DFT results

Task: estimate the HSE06 + SOC result for In0.8125Al0.1875As0.5625P0.4375/In0.9375Ga0.0625P on In0.9375Ga0.0625P(110).
Answer: conduction-band offset (In$_{0.9375}$Ga$_{0.0625}$P minus In$_{0.8125}$Al$_{0.1875}$As$_{0.5625}$P$_{0.4375}$) -0.032 eV, valence-band offset (In$_{0.8125}$Al$_{0.1875}$As$_{0.5625}$P$_{0.4375}$ minus In$_{0.9375}$Ga$_{0.0625}$P) 0.229 eV, calculated E$_{g}$(In$_{0.8125}$Al$_{0.1875}$As$_{0.5625}$P$_{0.4375}$) 1.215 eV and calculated E$_{g}$(In$_{0.9375}$Ga$_{0.0625}$P) 1.411 eV

Q: What does r2SCAN give for hydrogen in an interstitial site at the interface between SiO$_{2}$ and Si(001), rough-interface model (incorporated dose: 0.84x10^14 at/cm2) (remark: another sort of site lies lower; an idealized interface; this method failed its lab check)?
A: The segregation energy from bulk Si is -0.69 eV and the upward shift of the SiO$_{2}$ band edges relative to silicon caused by the dopant is -0.01 eV.

Q: What does HSE06 + SOC give for the Zn$_{x}$Cd$_{1-x}$S (x = 0.9375)/GaAs$_{1-x}$P$_{x}$ (x = 0.6875) heterojunction, (110) orientation, at the in-plane lattice constant of Al$_{0.9375}$Ga$_{0.0625}$P (remark: this method failed a lab check: barrier for electrons)?
A: The conduction-band offset (GaAs$_{0.3125}$P$_{0.6875}$ minus Zn$_{0.9375}$Cd$_{0.0625}$S) is 0.140 eV.

Task: estimate the r²SCAN+rVV10 with HSE06 band edges result for Mo(110) on LaOCl(001) (matlockite structure).
Answer: n-SBH 1.46 eV

Task: estimate the r²SCAN+rVV10 with HSE06 band edges result for Fm-3m Ni(111) on Fm-3m Cs2PbCl6(111) (remark: this method failed a lab check: a barrier's change between two metals on one substrate).
Answer: n-SBH -0.19 eV and p-SBH 2.61 eV

Task: estimate the r2SCAN result for Si→Se substitution at the NiSi$_{2}$(001)/Si(001) junction interface (incorporated dose: 1.69x10^14 at/cm2) (remark: a lone dopant may differ; an idealized interface; this method failed its lab check).
Answer: E(Si site, interior of Si) − E(main interface site) 0.40 eV, ΔE (substituting for Si in Si atomic layer 7, with respect to the main interfacial site) 0.39 eV, energy at the substitutional site in the third Si atomic layer relative to the main interface site 0.11 eV, substitutional impurity energy in the first atomic plane of silicon, referenced to the principal interfacial site 0.24 eV, relative total energy with the impurity replacing an interfacial Si atom, main interface site as zero 0.11 eV and site energy when replacing silicon in the second atomic layer of NiSi$_{2}$, with the main interface site taken as zero 0.00 eV

Task: estimate the r²SCAN+rVV10 result for a trigonal SrMg$_{2}$N$_{2}$(0001)/cubic Xe(100) junction.
Answer: interfacial work of separation 0.15 J/m², d$_{min}$ (film–substrate) 3.47 Å and interfacial dipole energy 0.37 eV

Task: estimate the r²SCAN+rVV10 with HSE06 band edges result for I4/mmm In(110) on Pnma YAlO3(100) (remark: this method failed a lab check: a barrier's change between two metals on one substrate).
Answer: n-SBH 2.79 eV and p-SBH 4.57 eV

Task: estimate the r²SCAN+rVV10 with HSE06 band edges result for single-layer MoSSe (S side down)/Cu(111) (remark: this method failed a lab check: a barrier's change between two contacts, against spectra).
Answer: n-SBH 0.358 eV and p-SBH 1.589 eV

Q: What does r²SCAN+rVV10 with HSE06 band edges give for Pt$_{3}$Sn(111) on corundum-type Ga$_{2}$O$_{3}$(0001)?
A: The n-SBH is 2.13 eV.

Q: What does dielectric-dependent PBE0 give for amorphous B0.8Ta0.2O1.7 on GaN (remark: a learned potential made the glass)?
A: The calculated E$_{g}$ (insulator) is 7.527 eV.

Q: What does r²SCAN+rVV10 with HSE06 band edges give for a hexagonal C(0001) contact to orthorhombic GeF$_{2}$(011) (remark: this method failed a lab check: a barrier's change between two metals on one substrate)?
A: The n-SBH is 2.26 eV and the p-SBH is 2.88 eV.

Q: What does r2SCAN give for substitutional Si on the Ge site at the GaAs/Ge(001) interface (incorporated dose: 1.55x10^14 at/cm2)?
A: The segregation energy from bulk Ge is -0.07 eV and the shift in band alignment of GaAs with respect to germanium is -0.03 eV.

Q: What does r²SCAN+rVV10 give for a pyroxene-type BiGaO$_{3}$(001)/monoclinic La$_{2}$Si$_{2}$O$_{7}$(011) junction?
A: The interfacial work of separation is 0.77 J/m², the d$_{min}$ (film–substrate) is 2.31 Å and the interfacial dipole energy is 0.35 eV.

Q: What does r2SCAN give for PdSi deposited on Si(100), with segregated Be?
A: The interface energy is 1.00 J/m².

Task: estimate the r²SCAN+rVV10 with HSE06 band edges result for I4/mcm Mo2B(101) on R3m MoS2(0001) (remark: this method failed a lab check: a barrier's change between two metals on one substrate).
Answer: n-SBH 0.52 eV and p-SBH 0.89 eV